First-principles data

hydroxylated (101) face of α-cristobalite (SiO₂) bearing 4.9 Q³ silanols per nm², etch step (*O)3SiCl + H2O(g) → (*O)2SiCl(OH) + *OH (H2O breaking the Si-O back bond), 1.63 nm² cell by transition-state theory on RPBE//r²SCAN+rVV10 (remark: r2SCAN+rVV10 missed its lab check on barriers; a higher saddle may lie on the way) => log10(k/s⁻¹) for barrier crossing from the adsorbed state at 25 °C -18.1, log10(k/s⁻¹) for barrier crossing from the adsorbed state at 250 °C -4.9, log10(k/s⁻¹) for barrier crossing from the adsorbed state at 600 °C 2.0